Computed values

DFT-HSE06 gives the (100) surface of VGeSb (space group P4/nmm) (7.2 Å film) a work function φ of 4.20 eV.

DFT-PBEsol gives Al4Ga3ZnBa2 (space group C222, no. 21) an average DOS within approximately ±0.4 eV of the Fermi level of 0.298 states/eV per atom.

DFT-HSE06 predicts that MgKRbH4 (space group I4mm, no. 107) has a cell volume per atom of 16.7 Å³ per atom.

DFT-HSE06 predicts that S substituting for Cl in Rb2AuCl (space group R-3m) (1 in 7) has a lattice parameter a of 4.881 angstrom, a cell parameter along the c axis of 23.96 angstrom, an average nearest-neighbor distance at the 6-coordinate dopant site of 3.437 angstrom and a lattice volume change on a per-atom basis of 0.718 %.

DFT-r2SCAN predicts that AlSc4YN6 (space group C2/m, no. 12) has a cell volume per atom of 11.5 Å³ per atom.

MACE-MPA-0 (machine-learned potential) predicts that a neutral Al vacancy (site 2 of 2) in RhNiCu2Al4 (space group Amm2) (32-atom cell, from the pure elements) has a defect formation energy of 1.61 eV.

DFT-HSE06 gives Cu at the Ga position (Cu_{Ga}) in GaV2C (space group P63/mmc, no. 194) (on 1 of 8 sublattice sites) an average DOS within approximately ±0.4 eV of the Fermi level of 0.418 states/eV per atom.

MS-B86bl gives a freestanding sheet of MoTaSe3Te (space group Cm, no. 8) (1 monolayer) (remark: doubtful: it includes the strain energy of another functional's geometry) a formation energy per atom of -0.62 eV atom⁻¹.

DFT-HSE06 predicts that Cl at the O position (Cl_{O}) (next to 1 Cu and 2 Mo) in MoCuO4-III (space group P-1, no. 2) (Cl doping level: 6.25%) (remark: not the ground state; doubtful: the run may have ended in a false, metastable or unconverged electronic or spin state) has a calculated largest energy gap near the Fermi level of 2.224 eV, a calculated gap between the highest occupied and lowest unoccupied levels of 0.000 eV and a largest local magnetic moment (spin contribution) of 0.747 Bohr magnetons.

DFT-HSE06 predicts that a sheet of Ge2STe (space group Pmc21) (1 layer) has a conduction-band effective mass of 0.58 m₀.

DFT-PBEsol gives Ni4CoSc5 (1 1 0) (space group P4/mmm, no. 123) (t_film = 4.4 Å) a work function φ of 3.32 eV.

DFT-r2SCAN gives Sn substituting for Si in MgScAu2Si2 (space group Amm2) (1 in 8) an average DOS within approximately ±0.4 eV of the Fermi level of 0.296 states/eV per atom.

HISS predicts that TaLaBa2O6 (space group R-3, no. 148) has a calculated largest energy gap near the Fermi level of 5.945 eV and a calculated gap between the highest occupied and lowest unoccupied levels of 5.945 eV.

MACE-MPA-0 (machine-learned potential) gives a neutral Ru vacancy defect (Vac_{Ru}) in Pd5RuNb2 (space group Pbam, no. 55) (32 atoms per supercell, pure elements as reference) a defect formation energy of 2.26 eV.

M06-SX predicts that RuSc2LiO6 (space group P21/c, no. 14) (remark: not the ground state) has a calculated largest energy gap near the Fermi level of 2.617 eV, a calculated gap between the highest occupied and lowest unoccupied levels of 2.617 eV and a largest local magnetic moment (spin contribution) of 2.227 Bohr magnetons.

DFT-r2SCAN predicts that SnNiSc (space group P-62m, no. 189) has an average DOS within approximately ±0.4 eV of the Fermi level of 0.367 states/eV per atom.